{"compound": "wurtzite GaN", "space_group": "No. 186", "system": "N antisite on the Ga site, charge +3, spin 1/2, about Cs symmetry, nucleus: Ga with 4 N at 1.92 to 1.95 Å, 1.92 Å from the atom with the most spin, mean of 2 alike", "method": "DD-PBE0 on HSE06 geometries", "CQ(⁶⁹Ga) [MHz]": -10.3, "Voronoi spin population of the atom [electrons]": -0.004}